DFT results

GGA-PBEsol predicts that InGa<sub>5</sub>P<sub>3</sub>Bi<sub>3</sub> [P3m1] has a formation energy of -0.01 eV/atom.
PET-MAD-S 1.6 (machine-learned potential) predicts that TiIrCu<sub>4</sub> [F-43m] has a formation energy of -0.21 eV/atom.
r²SCAN predicts that TiSi<sub>4</sub>C<sub>5</sub> [Cm] (remark: doubtful: it includes the strain energy of another functional's geometry) has a formation energy of 0.53 eV/atom.
N12 gives ZnInGaSe<sub>4</sub> [I-4] a formation energy of -0.57 eV/atom.
GGA-PBEsol predicts that Fr<sub>3</sub>LaF<sub>6</sub> [I4/m] has a formation energy of -3.21 eV/atom.
GGA-PBEsol gives YInCu<sub>2</sub>O<sub>4</sub> [R-3m] (2/2 superlattice) a formation energy of -1.79 eV/atom.
r²SCAN gives CoGa2S4 [I-4] a formation energy of -0.77 eV/atom.
RPA@r2SCAN predicts that LiAgB<sub>2</sub>O<sub>4</sub> [I-4] has a formation energy of -2.00 eV/atom.